According to HSE06-D3(BJ)//r2SCAN+rVV10, the etch step (*O)3SiCl + HF(g) → (*O)3SiF + HCl(g) (HF replacing Cl) on (101) face of low cristobalite (SiO2) bearing 4.9 Cl atoms per nm² (1.63 nm² surface cell) (remark: not checked against measurements) has an adsorption energy before reaction (negative if bound) of -0.18 eV, a reaction energy (from the separated reactants to the separated products) of -0.42 eV, a reaction energy (from the separated reactants to the adsorbed products, before desorption) of -0.62 eV and a desorption energy of the gaseous product of 0.21 eV.
At the HSE06-D3(BJ)//r2SCAN+rVV10 level, the etch step (*Si)(*SiH)SiF2 + H2O(g) → (*SiH)SiF2(OH) + *SiH (H2O breaking the Si-Si back bond; once the site has reacted with 1 HF) on Si(110), with one H on each top Si atom (1.25 nm² cell) (remark: not checked against measurements) shows an adsorption energy before reaction (negative if bound) of -0.21 eV and a reaction energy (from the separated reactants to the product) of -1.40 eV.
At the r2SCAN+rVV10 level, the etch step CH3Cl(g) → CH3 (on 1 N) + Cl (on 1 Si) (CH3Cl breaking its C-Cl bond) on clean β-Si3N4(0001) surface (1.50 nm² surface cell) (remark: not checked against measurements; the surface is metastable, as it has a lower form) shows an adsorption energy before reaction (negative if bound) of -1.16 eV and a reaction energy (from the separated reactants to the product) of -2.70 eV.
According to r2SCAN+rVV10, the reaction AsH3(g) → AsH2* + H* (dissociative adsorption) at the two atoms of one dimer (bare Ge and bare Ge) on clean, fully strained Ge0.875Sn0.125(001)-2×1, lattice-matched in plane to Ge (strain −1.9%) (2.56 nm² surface cell) (remark: not checked against measurements; one random arrangement of the alloy) has an adsorption energy before reaction (negative if bound) of -0.80 eV and a reaction energy (from the separated reactants to the product) of -1.73 eV.
At the ωB97M-V//r2SCAN+rVV10 level, the reaction SiH4(g) → SiH3* + H* (dissociative adsorption) at two neighbouring atoms of a step's edge (bare Si and bare Si) on otherwise H-covered 4H-SiC(000-1) with bilayer steps (2.62 nm² cell) (remark: not checked against measurements; a structure isn't fully relaxed; its electronic state is in doubt) shows an adsorption energy before reaction (negative if bound) of -0.28 eV and a reaction energy (from the separated reactants to the product) of -3.39 eV.
According to RPBE//r2SCAN+rVV10, the reaction GaMe3 → GaMe2* + Me* (dissociative adsorption) on clean Mo(110) (1.12 nm² surface cell) (remark: not checked against measurements) has an adsorption energy before reaction (negative if bound) of -0.27 eV and a reaction energy (from the separated reactants to the product) of -1.20 eV.
At the RPBE//r2SCAN+rVV10 level, the ligand transfer F* + TiCl4 → Cl* + TiFCl3, which hands Cl to a top Al atom (originally bonded to 3 O and 3 F) on surface-fluorinated α-Al2O3(0001), 15.3 F nm⁻² (1.37 nm² surface cell) (remark: not checked against measurements) shows an adsorption energy before reaction (negative if bound) of 0.19 eV and a reaction energy (from the separated reactants to the separated products, in the surface's lowest form found) of 1.05 eV.
According to RPBE//r2SCAN+rVV10, the ligand transfer F* + SiBr4 → Br* + SiFBr3, which hands Br to a top Ga atom (originally bonded to 3 F and 2 O) on fluorinated β-Ga2O3(010), with 11.6 F per nm² (1.37 nm² cell) (remark: not checked against measurements; the surface is metastable, as it has a lower form) has an adsorption energy before reaction (negative if bound) of 0.63 eV, a reaction energy (from the separated reactants to the separated products) of -0.75 eV, a reaction energy (from the separated reactants to the adsorbed products, before desorption) of -0.21 eV, a desorption energy of the gaseous product of -0.54 eV and a reaction energy (from the separated reactants to the separated products, in the surface's lowest form found) of -0.85 eV.
At the r2SCAN+rVV10 level, the etch step HBr(g) → Br (on 1 Ru) + H (on 1 O) (HBr splitting its H-Br bond, starting over Ru and O) on Ru(0001), with a quarter layer of O in hcp hollows (2×2) (1.01 nm² surface cell) (remark: not checked against measurements) shows an adsorption energy before reaction (negative if bound) of -0.84 eV and a reaction energy (from the separated reactants to the product) of -1.53 eV.
At the r2SCAN+rVV10 level, the reaction GeCl2(g) → GeCl2* (addition to dangling bonds; the Ge atom bridges the two sites) at neighbouring atoms of two dimers in one row (bare Ge and bare Ge) on unpassivated, adsorbate-free Ge(001) surface, 2×1 (2.56 nm² surface cell) (remark: not checked against measurements; one of the step's bonds has already formed) shows an adsorption energy before reaction (negative if bound) of -0.98 eV.
According to RPBE//r2SCAN+rVV10, the etch step Br2(g) → Br (on 1 Mg) + Br (on 1 O) (Br2 breaking its Br-Br bond) on clean MgO(100) (1.41 nm² surface cell) (remark: not checked against measurements) has an adsorption energy before reaction (negative if bound) of -0.40 eV.
According to RPBE//r2SCAN+rVV10, the reaction Ru(dmbd)(CO)3 → Ru(dmbd)(CO)2* + CO* (dissociative adsorption; dmbd = 2,3-dimethylbutadiene) on pristine TiN(100) surface (1.16 nm² surface cell) (remark: not checked against measurements) has an adsorption energy before reaction (negative if bound) of 0.66 eV.